First-principles data

## cluster of 2 Ag atoms on the bare GaAs(110) surface, lowest-energy geometry found, no chemical reaction with the support
rev-vdW-DF2 results
remark: the same calculation in r2SCAN+rVV10 missed its lab check
Eb/n relative to isolated adatoms (positive = attractive): 0.43 eV
detachment energy of one atom to an isolated adatom: 0.86 eV
energy per atom relative to the bulk metal: 0.72 eV
cohesive energy per atom of the adsorbed cluster, including its bonding to the surface, vs. free atoms (positive = bound): 2.04 eV

## the reaction MoO(NH3)(OH)* → MoO(NH3)* + OH* on Mo/N-terminated β-Mo2N(001)
optB88-vdW//rev-vdW-DF2 results
remark: this method puts whole depositions too far uphill
ΔE of reaction with adsorbates at infinite separation: 0.89 eV

## CoCp(CO)2 adsorbed on Co/Si-terminated CoSi(100) precovered with 20.5 Co per nm², A = 1.56 nm²
RPBE//rev-vdW-DF2 results
remark: the same calculation in rev-vdW-DF2 missed its lab check on clean surfaces; may include the slab's own magnetism; a pose with a barely broken bond is lower; an adsorbed state may be short-lived; it may split as it lands; it binds differently on the clean surface
adsorption energy relative to that on the clean surface (positive = destabilized): 0.03 eV

## trimethylsilylated α-cristobalite SiO2(101) (2.4 OSiMe3/nm², 2.4 OH/nm²), O atom (in C5H2F6O2; bonded to H and C; donating an H bond to O) of reacted hexafluoroacetylacetone (enol) (turned into C6H5F6O2 (with CH3 from the slab, on Si)), at a coverage of 0.61/nm²
r2SCAN ΔSCF on r2SCAN+rVV10 geometries results
remark: its lab check passed, but had no case like this; one of several forms of this termination; other products may be lower
O 1s BE (vs. E_vac of the adsorbate-free surface, one-point calibration to experiment): 538.29 eV
O 1s relative binding energy (substrate line set to zero): 1.02 eV
initial-state contribution to the substrate-referenced oxygen 1s binding-energy shift: 0.74 eV
O 1s final-state shift vs. the substrate line: 0.28 eV

## third transition state in the aqueous cleavage of the Si-O bond of SiF2-O in the ring SiF2O(SiH2O) (a cluster model of strained SiO2) by water, 3 further explicit waters, in pure water, associative path; at this point: Si-O breaks and H transfer
ωB97M-V/SMD//B3LYP-D4 results
bond order (Wiberg) of the Si–O linkage to the departing fragment: 0.36
q_IAO(central Si): 1.97 e
intrinsic atomic orbital (IAO) charge of the departing oxygen: -0.96 e

## CH3N(CH2)CH2(ads) → CH3NCH2(ads) + CH2(ads) on mixed-terminated (Al/Sc) Al3Sc(111)
rev-vdW-DF2 results
remark: this method missed its lab check
intrinsic activation energy of the surface step, from the adsorbed reactant: 1.21 eV

## diamond cubic Si (space group Fd-3m), Zn on Si's site next to interstitial F, charge 0, spin 1/2, about Cs symmetry, nucleus: Si with 3 Si at 2.32 to 2.34 Å and 1 Zn at 2.51 Å, with the most spin
HSE06 results
integrated spin magnetization in the atom's Voronoi volume: 0.331 electrons
s-orbital spin population in the atom's PAW sphere: 0.013 electrons
integrated p spin density inside the atomic PAW sphere: 0.137 electrons
integrated d spin density inside the atomic PAW sphere: 0.002 electrons

## Na5Sn2 (space group #166), cell and coordinates from the r²SCAN meta-GGA
PBEsol + Boltzmann transport with a constant mean free path results
remark: not checked against measurements
three-axis-averaged transverse orbital Δρ/ρ(0) at Bℓ = 100 T nm (ℓ the mean free path): 0.57 %
three-axis-averaged transverse orbital Δρ/ρ(0) at Bℓ = 1000 T nm (ℓ the mean free path): 25 %
orbital Δρ∥/ρ0 averaged over three axes at Bℓ = 100 T·nm: 0.29 %
orbital Δρ∥/ρ0 averaged over three axes at Bℓ = 1000 T·nm: 15 %

## amorphous In-Ga-Zn-O (In:Ga:Zn = 2:2:1), Zn atom (bonded to 4 O; 3.57 Å from the defect) at interstitial H (charge -1; as a hydroxyl; nearest metals Zn at 2.5 Å, In at 2.7 Å, In at 2.8 Å, Ga at 2.9 Å and Zn at 2.9 Å)
HSE06 on r2SCAN geometries results
remark: such values missed their lab check; a learned potential made the glass; it may ionize in a larger cell; metals trap two of the electrons, and in HSE06 such forms are almost never as stable as charge +1; includes a lasting rearrangement of the glass
nuclear quadrupole coupling constant C_Q of ⁶⁷Zn: -12.1 MHz

## I⁻ formation from gas-phase ReI by electron attachment with loss of atomic Re
r2SCAN-D4//ωB97X-D3(BJ) results
remark: not checked against measurements; a ground state's spin is unsure
Eth (thermochemical, 0 K): -0.47 eV

## gas-phase ligand exchange RuCp2 + AlH3 → RuHCp + AlH2Cp
ωB97X-D3(BJ) results
S(TS) − ΣS(isolated starting reactants) at 298 K and 1 bar for step 1 of 2 on the singlet path: -133.1 J/(mol K)
zero-point part of the activation enthalpy with respect to the separated reactants in step 1 of the 2-step singlet mechanism: 5.5 kJ/mol

## gas-phase reaction Si(CH3)3(N(C(CH3)(NCH(CH3)2))(CH(CH3)2)) → Si(CH3)3(NHCH(CH3)2) + CH3CH(CH3)NCCH2
PBE0-D3(BJ) results
remark: not checked against measurements
ΔH_rxn at 298 K: 127.3 kJ/mol
ΔS_reaction (T = 298 K, P = 1 bar): 215 J/(mol K)

## pristine Si0.5Ge0.5(100) in the p(2×2) asymmetric-dimer configuration, recoil ejection of Si from the surface, kick along the outward normal to the Si atom, which has 2 Si-Ge and 1 Si-Si bonds to the surface and lies 0.90 Å below the highest atom, 1.22 nm² cell at 0 K
r2SCAN results
remark: Bader's method divides the host's own bonds unreliably
pre-kick Bader charge of the kicked Si: 0.03 e
average QTAIM charge of the Ge atoms directly bonded to it before the impulse: -0.04 e
average QTAIM charge of the Si atoms directly bonded to it before the impulse: 0.08 e

## YAl3N4 (space group #8), Fe substituting for Y (Fe_Y), alloy with an ordered atomic arrangement
r2SCAN with HSE06 band edges results
remark: this method missed its lab check
highest thermodynamically stable charge state: 2 e
lowest stable defect charge state: -1 e

## Li–Lu pair (neutral atoms, isolated), lowest state identified, negative values mean the lutetium end is negative
scalar-relativistic r2SCAN results
permanent dipole moment (PDM) at R = 1.5 Å: 0.30 D
permanent dipole moment (PDM) at R = 1.6 Å: 0.00 D
permanent dipole moment (PDM) at R = 1.8 Å: -0.33 D
permanent dipole moment (PDM) at R = 2 Å: -0.38 D
permanent dipole moment (PDM) at R = 2.2 Å: -0.37 D
permanent dipole moment (PDM) at R = 2.4 Å: -0.44 D

## Ru(cod)(CO)3/purge/HI/purge/H2/purge cycle for thermal ALD of Ru on Ru(0001), doses: 10 Pa for 2 s then 100 Pa for 10 s then 100 Pa for 10 s, with 5 s purges, cod: 1,5-cyclooctadiene
a mean-field microkinetic model on rev-vdW-DF2 (worse than guessing on published processes) results
remark: this model missed its lab check; the model has no sink for the precursor's carbon, so any that stays limits growth; by-products leave only because the model's crowding weakens their binding; self-limited growth, with solid C favoured
net growth per cycle (GPC) of Ru at 400 °C: 0.18 atoms/nm²

## the Zr vacancy on Si/Zr-terminated CrB-type ZrSi(001), ideal cut
r2SCAN results
remark: this method missed its lab check on pure metals' adatoms; a lower path may exist; uses lower magnetic states in which it wasn't relaxed; this ideal face wouldn't be stable in equilibrium
hopping barrier across [100]: 3.88 eV
activation energy for diffusion perpendicular to [100] (formation + migration), stoichiometric crystal at 300 °C: 4.51 eV

## free-standing HfO2 slab (parent phase: non-polar orthorhombic Pbcn, orientation: (111), cation layers: 5), hkl for a 4.9 × 5.7 × 5.2 Å cell, ε_biax = -1.5%, bare
r2SCAN+rVV10 results
remark: not checked against measurements
bulk energy difference ΔE (equally strained parent crystal minus unstrained monoclinic P21/c): 137.4 meV per cation

## gaseous OF2⁻, doublet, much stretched, anion of: oxygen difluoride
ωB97X-D3(BJ) results
smallest O–F separation: 1.416 Å
θ_F-O-F: 111 degrees

## dissociative electron attachment to gas-phase SiF3O yielding O⁻ and SiF3
PBE0-D3(BJ)//ωB97X-D3(BJ) results
remark: not checked against measurements
Eth (thermochemical, 0 K): 3.44 eV

## anatase TiO2 with 1 Sc for Ti and 1 V for Ti in 8 formula units, lowest arrangement found, stress-free, space group P-42m, the ideal anatase cell's axes a ≤ b
LDA results
remark: not checked against measurements
lattice parameter along the a axis: 3.738 Å
b-axis lattice constant: 3.738 Å
lattice parameter c: 9.592 Å
V/Z: 33.50 Å3

## the gas-phase ion-pair formation e⁻ + TeHCl → TeCl⁺ + H⁻ + e⁻
B2GP-PLYP-D3(BJ)//ωB97X-D3(BJ) results
remark: not checked against measurements
Eth (thermochemical, 0 K): 10.78 eV

## amorphous InGaZnO4 of low density (5.24 g/cm³), In atom (bonded to 6 O; 3.52 Å from the defect) at an O vacancy (charge 0; the missing O was bonded to 1 In, 1 Ga and 1 Zn; nearest metals Ga at 1.4 Å, Zn at 1.8 Å, In at 2.2 Å, Zn at 3.0 Å and In at 3.5 Å)
LAK on r2SCAN geometries results
remark: such values missed their lab check, which had only other elements; a learned potential made the glass; the sign means little, as η is near 1
¹¹⁵In NMR quadrupolar coupling parameter C_Q: 184 MHz

## the aqueous cleavage of the Si-N bond of Si(OH)3-NHBH2 (a cluster model of SiBN) by HF2⁻, 3 further explicit waters, etchant at 1 mol/L, associative path
DLPNO-CCSD(T)/CBS//B3LYP-D4 plus ωB97M-V/SMD solvation results
remark: this method missed its lab check
relative Gibbs energy of the pre-reactive complex (25 °C, separated reactants as zero): 10.0 kJ/mol
activation free energy from the separated reactants to the first transition state (Si–F bond formation) at 25 °C: 62.3 kJ/mol
Gibbs energy change from the separated reactants to the first intermediate (adduct) at 25 °C: 29.2 kJ/mol
relative free energy at 25 °C of the adduct formed as the second intermediate, with the sum of the isolated reactants set to zero: 64.9 kJ/mol
G(TS3, Si-N breaking) − ΣG(isolated reactants) at 25 °C: 67.3 kJ/mol
G(product complex) − G(separated reactants) at 25 °C: -44.7 kJ/mol